Simulation summary

With HSE06 ΔSCF on r²SCAN+rVV10 geometries, we obtain for a surface Si atom (bonded to 3 Si, and to C of the adsorbate; 0.3 Å below the adsorbate-free surface's top heavy atom) beside reacted BMe3 (split into C2H6B (on Si) and CH3 (on Si)) on bare Si(100), with buckled dimers (p(2×2)) (coverage 0.85 per nm²) (remark: its lab check passed, but had no case like this; other products may be lower) a core-level Si 2p3/2 binding energy (from the vacuum level of the adsorbate-free surface, calibrated to one measured line) of 104.39 eV and a core-level Si 2p3/2 binding-energy shift (relative to the substrate's own line) of 0.10 eV.